Simulation summary

Li3 P3 Y2 [R3̄m]
functional: r2SCAN+rVV10
calculated band-gap energy: 0.00 eV

tin monosulfide [P2₁3]
functional: r²SCAN
calculated band-gap energy: 1.95 eV
expt.: SnS (Pnma): band gap 1.06 eV (single crystal, 300 K, indirect, XPS and IPES)

Cu1 K1 Se3 Ti1 [Cmc2₁]
functional: HSE06
calculated band-gap energy: 1.23 eV

B2 Cr1 Mn3 [Fmm2]
functional: r²SCAN
calculated band-gap energy: 0.00 eV

lead oxalate [P1̄]
functional: HSE06
calculated band-gap energy: 4.15 eV

Pt1 Rb2 Te2 [Immm]
functional: r²SCAN
calculated band-gap energy: 1.16 eV

Be1 O3 Si1 [Pbcm]
functional: DD-r2SCANH
calculated band-gap energy: 10.05 eV

Br1 I1 Zr1 [P2₁/m], without spin polarization
functional: HSEsol
calculated band-gap energy: 0.63 eV

Mn2PN3 [Cmc21]
functional: HSE06
calculated band-gap energy: 3.54 eV

Sb1 Se2 Zr1 [P3̄m1]
functional: r2SCAN+rVV10
calculated band-gap energy: 0.00 eV

Cs2 In1 Na1 P2 [Ibam]
functional: HSEsol
calculated band-gap energy: 1.95 eV

Be1 Li3 O3 Rb1 [Aem2]
functional: HSE06
calculated band-gap energy: 6.07 eV

Na2 O7 Sr1 Ta2 [I4/mmm]
functional: r2SCANh
calculated band-gap energy: 3.45 eV

Cl5 Mn1 Rb2 [P4/mmm]
functional: r2SCANh
calculated band-gap energy: 1.96 eV

H1 Ni1 Pd1 [P4/mmm]
functional: r²SCAN
calculated band-gap energy: 0.00 eV

RbCdAs [P-6m2]
functional: HSE06 with spin-orbit coupling
calculated band-gap energy: 0.27 eV

Ca1 Hf1 N2 [R3̄m]
functional: HSE06
calculated band-gap energy: 1.46 eV

Co1 Mg1 O6 Sr3 [R3̄c]
functional: r2SCAN+U
calculated band-gap energy: 2.09 eV

Au1 Cu1 I2 [Cmme]
functional: DD-r2SCANH with spin-orbit coupling
calculated band-gap energy: 2.21 eV

Cs2 Se2 Te1 Ti1 [Cmcm]
functional: HSEsol
calculated band-gap energy: 1.65 eV

KCu2TaSe4 [Ama2]
functional: HSE06
calculated band-gap energy: 2.61 eV

O5 Pa2 S2 Zr1 [P3m1]
functional: HSE06
calculated band-gap energy: 2.32 eV

B1 C3 Li1 [Cmmm]
functional: GGA-PBEsol
calculated band-gap energy: 0.00 eV

Ca3 Li1 Mg1 [R3̄m]
functional: r2SCAN+rVV10
calculated band-gap energy: 0.00 eV

KMgInAs2 [I-4m2]
functional: HSEsol
calculated band-gap energy: 1.05 eV

Cl2 Re3 Te4 Tl1 [P1̄]
functional: HSE06
calculated band-gap energy: 1.32 eV

CaPr2S4 [I-42d]
functional: HSE06
remark: 4f levels left out
calculated band-gap energy: 2.86 eV

Be1 K2 S4 Si1 [C2]
functional: r²SCAN
calculated band-gap energy: 3.67 eV

Cl4 I2 Pd1 Tl2 [I4/mmm]
functional: HSE06
calculated band-gap energy: 1.03 eV

LiF·2H₂O [P4₂/m]
functional: r2SCAN+rVV10
calculated band-gap energy: 6.41 eV

CaAgBr3 [R-3]
functional: optB86b-vdW
calculated band-gap energy: 2.80 eV

anti-Ruddlesden–Popper Ba₄As₂O
functional: HSE06
calculated band-gap energy: 1.26 eV